| Crystal | Symmetry | Case | Theory | Remark | Result |
|---|---|---|---|---|---|
| aqueous-phase oxidation, with HO2⁻ as the oxidant, of the germanium–silicon bond in the Ge(OSiH3)3-SiH3 cluster used to model SiGe under its native oxide | - | multistep oxidation in 1 M etchant with 3 extra explicit solvent waters | ωB97M-V/SMD//B3LYP-D4 | this method missed its lab check; another path, with a much lower barrier, may be taken instead; ωB97M-V's barriers for Ge and SiGe are far above those from measured etch rates | effective activation Gibbs energy at 25 °C (maximum rise above the lowest preceding minimum, reactants included) 51.7 kJ mol⁻¹; log10 of the per-bond transition state theory rate in s⁻¹ at 25 °C in 1 M etchant 3.7 |
| CF2CI + F⁻ channel of DEA to gaseous C2F3I | - | parent molecule: trifluoroiodoethylene | r2SCAN-D4//ωB97X-D3(BJ) | not checked against measurements | thermochemical threshold E_th(0 K) 1.47 eV |
| HCO adsorption on Ni-terminated δ-Ni2Si(100), axes ordered b < a < c | - | - | r2SCAN+rVV10//rev-vdW-DF2 | the same calculation in rev-vdW-DF2 missed its lab check | formation energy E_f with respect to gaseous CH4, H2O and H2 1.51 eV |
| low-density amorphous InGaZnO4 (5.24 g/cm³) | - | O atom (bonded to 2 In and 1 Zn; 2.82 Å from the defect) at interstitial H (charge +1; as a hydroxyl; nearest metals Ga at 2.5 Å, Zn at 2.7 Å, In at 2.9 Å, Ga at 3.0 Å and In at 3.0 Å) | r²SCAN | such values missed their lab check; a learned potential made the glass | nuclear quadrupole coupling constant C_Q of ¹⁷O 4.91 MHz; η (EFG) 0.54 |
| Al-site Mn in the Σ5 (310)/[001] symmetric tilt GB of RuAl with the CsCl structure | - | with 1.18 solute atoms per square nanometre | LDA | - | magnetic moment of the Mn impurity 3.00 μ_B |
| ligand exchange [Cu(H2O)6]²⁺ + CN⁻ ⇄ [Cu(CN)(H2O)4]⁺ + 2 H2O in aqueous medium | - | ligand, in any protonation state: cyanide | LC-ωPBE-D3(BJ)/SMD//B3LYP-D4 with no outer waters | the same calculation in ωB97M-V/SMD missed its lab check; the method's mean absolute error on like measurements is 8.8 log units | log stability constant (log₁₀ K) at 25 °C 18.0 |
| CH2C(ads) → CHC(ads) + H(ads) on the Ru(10-15) surface | - | - | r2SCAN+rVV10//rev-vdW-DF2 | not checked against measurements | reaction energy for separately adsorbed reactants and products -0.56 eV |
| V2AlC | P6_3/mmc | ruthenium diffusion by exchange with a vacancy, occupying the Al lattice site, associated with a missing Al atom | r²SCAN | not checked against measurements; activation energies built on it missed their lab check | migration barrier within the (001) plane 1.13 eV; energy of the highest solute–vacancy exchange transition state above the lowest-energy solute–vacancy pair 1.13 eV |
| GaN | - | complex of the fluorine interstitial and the hydrogen interstitial, charge 0, Cs symmetry, local vibrational mode: the 4th highest of 8 | r²SCAN | may lie within the host's longitudinal optical band | harmonic frequency 780 cm-1; ν̃_harm (¹⁴N → ¹⁵N at an N 1.01 Å from the defect H) 766 cm-1 |
| the reaction Mo((CH3)3CN)2(C2H5)Cl* + H* → Mo((CH3)3CN)2Cl* + C2H6* on Mo(110) | - | - | harmonic transition-state theory on rev-vdW-DF2 | this method missed its lab check on barriers; a bond is so stretched that an adsorbate may be little more than its pieces; the barrier may be far too high, as the path may not begin at the reactant's lowest pose | base-10 logarithm of the per-site forward rate constant in s⁻¹ at 200 °C and unit coverages 1.2; base-10 logarithm of the per-site forward rate constant in s⁻¹ at 300 °C and unit coverages 3.2; base-10 logarithm of the per-site forward rate constant in s⁻¹ at 400 °C and unit coverages 4.6 |
| solid Ga(Me)3 | - | molecular crystal, space group C2/c, 8 formula units per primitive cell | r2SCAN-D4//rev-vdW-DF2 | the same calculation in rev-vdW-DF2 missed its lab check on differences between like compounds; melting and decomposition are ignored; this method overstates metal-organics' vapor pressures, on average over tenfold; a very soft mode may overstate the entropy and pressure | log10 of the -125 °C saturation vapor pressure in Pa -4.3; log10 of the -75 °C saturation vapor pressure in Pa 0.5; log10 of the -25 °C saturation vapor pressure in Pa 3.2; log10 of the 25 °C saturation vapor pressure in Pa 5.0; T_sub(P_vap = 1 Torr) 225 K |
| gaseous TeCl4 | - | name: tellurium tetrachloride | ωB97M-V//ωB97X-D3(BJ) | not checked against measurements | vertical ionization energy 10.38 eV; adiabatic ionization energy 9.98 eV; electron affinity (vertical) 1.79 eV; anion vertical detachment energy 4.57 eV |
| antipolar orthorhombic Pbca Hf0.5Zr0.5O2 with a cerium cation fraction of 9.38% | - | fully relaxed, single Zr15Hf14Ce3O64 SQS | HSE06 on r2SCAN+rVV10 geometries | not checked against measurements | energy relative to the polar orthorhombic Pca2_1 phase -4.4 meV per formula unit |
| gaseous RuO3 | - | name: ruthenium trioxide | r2SCAN-D4//ωB97X-D3(BJ) | not checked against measurements; the double hybrid and the other functionals disagree | adiabatic ionization energy 10.55 eV; anion vertical detachment energy 3.03 eV |
| amorphous SiO2 with one OH group per six Si atoms (Si36O75H6 model) | - | reaction Si-O + HCl → Si-Cl + H-O of one molecule with one Si-O bond, averaged over 3 representative bonds | PBE0-D3(BJ) on r2SCAN+rVV10 geometries | barely checked against measurements; the glass is a bond-switching model; probably about 0.2 eV too low, to judge by coupled cluster on molecules; at some sites the attacked bond doesn't fully break | activation barrier ΔE‡ referenced to the molecule's most stable precursor state at the bond 1.86 eV |
| polar Pca2₁ phase of ZrO2 with 12.5 cat.% In and 12.5 cat.% Ta | - | no applied stress, Zr24In4Ta4O64 quasirandom supercell (one configuration), homogeneous reversal via polar-spacer layer interchange | PBEsol | not checked against measurements; another path to the same state is lower | polarization reversal barrier 65.3 meV per formula unit |
| perovskite superlattice with SrTiO3 and BaTiO3 layered parallel to the (111) plane | - | 2 and 2 cation planes in turn, stress-free, space group Cm, pseudocubic axes a ≤ b ≤ c | PBEsol | the same calculation in PBEsol on the r2SCAN+rVV10 structure missed its lab check | ε_∞ along a 6.16; ε_∞ (E ∥ b) 6.12; high-frequency dielectric constant along c 6.07 |
| CrI + I⁻ channel of DEA to gaseous CrI2 | - | - | CCSD(T)//ωB97X-D3(BJ) | not checked against measurements | thermochemical threshold E_th(0 K) -0.44 eV |
| gas-phase ion-pair formation e⁻ + Cu(acac)(OH2) → Cu(acac)⁻ + H2O⁺ + e⁻ | - | acac: acetylacetonato | B2GP-PLYP-D3(BJ)//ωB97X-D3(BJ) | not checked against measurements | thermochemical threshold E_th(0 K) 12.90 eV |
| 4H-SiC | - | iridium interstitial, μ_tot(q = +3) = 0 μB, μ_tot(q = +2) = 1 μB | DD-r2SCAN | one charge is never the lowest (negative U); such barriers missed their lab check, and real ones can be far lower | Marcus barrier for electron capture in charge state +3 1.43 eV; classical thermal barrier for hole capture from the 1D configuration-coordinate model, starting charge state +2 0.25 eV; hole capture barrier from Marcus theory (initial charge state +2) 0.43 eV |
| bixbyite In2O3 | - | arsenic interstitial | DD-RSH-CAM | a lower state may be missing; an unsure finite-size correction; the host's gap may be too wide; this method missed its lab check | (5+/3+) defect level above the top of the valence band 1.89 eV; (5+/3+) defect level below the bottom of the conduction band 1.79 eV |
| O at the Σ19 (331)[1-10] symmetric tilt grain boundary in fcc Cu | - | 0.9 solute atoms per nm² | RPBE | the same calculation in r2SCAN missed its lab check | lowest segregation energy E_seg,min with respect to the most stable solute site in bulk Cu (negative if bound) -0.89 eV |
| TlMo6Se8 | R-3 | r2SCAN structure | PBEsol | - | specific Sharvin conductance, (0001) plane 0.181 ×10¹⁵ S/m²; specific Sharvin conductance, (10-10) plane 0.165 ×10¹⁵ S/m²; specific Sharvin conductance, (11-20) plane 0.164 ×10¹⁵ S/m²; specific Sharvin conductance, (10-11) plane 0.164 ×10¹⁵ S/m² |
| wurtzite Al0.67Sc0.33N doped with 8.33% Y on the cation sites | - | no applied stress, one quasirandom Al28Sc16Y4N48 supercell, single-domain homogeneous reversal by way of the h-BN-type structure | r²SCAN | not checked against measurements | polarization reversal barrier 99.3 meV per formula unit; ΔE(reversed − initial), same dopant site occupancy 4.2 meV per formula unit |
| cubic Y2O3 | Ia-3 | hydrogen on the oxygen site, chemical potentials referenced to the elemental phases | r2SCAN with HSE06 band edges | not checked against measurements | formation energy (E_F = E_g/2) 4.12 eV; equilibrium charge state for a mid-gap Fermi level 1 e |
| amorphous In-Ga-Zn-O (In:Ga:Zn = 3:1:2) | - | O atom (of a hydroxyl; neighbours Zn at 2.14 Å (which has 5 O), In at 2.15 Å (6 O), In at 2.57 Å (6 O); H at 0.979 Å; 0.98 Å from the defect) at interstitial H (charge +1; as a hydroxyl; nearest metals Zn at 2.4 Å, In at 2.5 Å, In at 2.7 Å, Ga at 3.0 Å and In at 3.0 Å) | r2SCAN with half a core hole | such values missed their lab check; a learned potential made the glass | O K-edge XAS onset shift vs. the same atom in the defect-free structure 2.23 eV; O K-edge XAS centroid shift vs. the same atom in the defect-free structure 1.43 eV |
| gas-phase dissociation InH(NEtMe)⁻ → In(NEtMe)⁻ + H | - | - | ωB97M-V//ωB97X-D3(BJ) | not checked against measurements | dissociation energy D_0 2.66 eV |
| m-ZrO2(-111) hydroxylated with 4.5 bridging OH nm⁻² | - | bis(ethylcyclopentadienyl)ruthenium adsorbed on a full inhibitor layer of bis(dimethylamino)dimethylsilane (bound by SiMe2(NMe2)2 + H* → SiC4H12N* + C2H7N; 2.3 per nm²), 1.33 nm² periodic slab model | optB88-vdW//r2SCAN+rVV10 | not checked against measurements; the reference layer relaxed to a lower form | E_ads of the molecule (negative = bound) -0.78 eV |
| MgO | - | complex of sodium on the magnesium site and a magnesium-site vacancy, global-minimum configuration found for each charge state | DD-r2SCAN | the supercell may bias an open shell's anisotropy; not checked against measurements | min. slope of formation energy vs. (001) biaxial tensile strain across orientational variants of the defect, q = -1, E_F = VBM -135 meV/%; (dE_f/dε_∥)_max over orientations, (001) biaxial strain, tension positive, q = -1, E_F = E_VBM -108 meV/%; strain derivative of the defect formation energy for uniaxial stress along [110] (tensile strain positive), charge state -1, E_F at the VBM, minimum over defect orientations -63 meV/%; formation energy change per unit tensile strain under [110] uniaxial stress, highest value over orientations, q = -1, E_F at the valence band maximum -40 meV/% |
| amorphous In-Ga-Zn-O (In:Ga:Zn = 2:1:3) | - | H atom (neighbours Zn at 1.71 Å (which has 3 O), Zn at 1.78 Å (4 O), Zn at 2.05 Å (4 O); nearest O at 2.52 and 2.60 Å) at interstitial H (charge 0; as H on metal; nearest metals Zn at 1.7 Å, Zn at 1.8 Å, Zn at 2.1 Å, Zn at 3.5 Å and Ga at 3.5 Å) | HSE06 on r2SCAN geometries | a learned potential made the glass; the structure isn't a minimum in HSE06; this form is never the stable one in HSE06 | s-orbital spin population in the atom's PAW sphere 0.148 electrons |
| (3 NH2 + 1 NH3) per 4 top Al atoms on AlN(0001) | - | reaction Ru(cymene)(chd) → Ru(cymene)* + chd (Ru(cymene)(chd) = (1,3-cyclohexadiene)(p-cymene)ruthenium), 1.00 nm² periodic slab model | HSE06-D3(BJ)//r2SCAN+rVV10 | r2SCAN+rVV10 missed its lab check on barriers; a lower path may exist; from a constrained structure, not a true saddle; the polar slab has an unscreened field | transition-state energy referenced to the reactants at infinite separation 2.17 eV |
| gas-phase reaction Mo(MeCp)(CO)2(NO) → Mo(CO)2(NO) + MeCp | - | - | ωB97M-V//PBE0-D3(BJ) | not checked against measurements; unsure, as CCSD(T) disagrees | BDE_298 495.6 kJ mol⁻¹; Gibbs energy change on reaction at 298 K and 1 bar 432 kJ mol⁻¹; Gibbs energy change on reaction at 500 K and 1 bar 386 kJ mol⁻¹; Gibbs energy change on reaction at 700 K and 1 bar 342 kJ mol⁻¹ |